Computed values

formula, symmetry, theory, result
Ge2 Se3, R-3m, r2SCAN+rVV10, interband imaginary permittivity ε″ at 0.5 eV 45; interband imaginary permittivity ε″ at 0.75 eV 15; interband imaginary permittivity ε″ at 1 eV 7.7; interband imaginary permittivity ε″ at 1.25 eV 8.6; interband imaginary permittivity ε″ at 1.5 eV 6.1; interband imaginary permittivity ε″ at 2 eV 9.3
Ca5 Cu1 Mg1, P4/mmm, r²SCAN, interband imaginary permittivity ε″ at 0.5 eV 61; interband imaginary permittivity ε″ at 0.75 eV 36; interband imaginary permittivity ε″ at 1 eV 32; interband imaginary permittivity ε″ at 1.25 eV 24; interband imaginary permittivity ε″ at 1.5 eV 15; interband imaginary permittivity ε″ at 2 eV 5.8
Ga1 In2 Se4, I-42m, r2SCAN+rVV10, interband imaginary permittivity ε″ at 3 eV 3.2; interband imaginary permittivity ε″ at 5 eV 8.9
Ca4ScNb3N8, R-3m, r²SCAN, interband imaginary permittivity ε″ at 0.5 eV 5.0; interband imaginary permittivity ε″ at 0.75 eV 6.8; interband imaginary permittivity ε″ at 1 eV 2.6; interband imaginary permittivity ε″ at 1.25 eV 1.2; interband imaginary permittivity ε″ at 1.5 eV 0.55; interband imaginary permittivity ε″ at 2 eV 0.38